According to PET-OMat-S (machine-learned potential), Zr2TaN3 (P-3m1) has a formation energy of -1.53 eV/atom.
At the MS2 level, ZrTiSiGe (Pm) (remark: doubtful: it includes the strain energy of another functional's geometry) shows a formation energy of -0.53 eV/atom.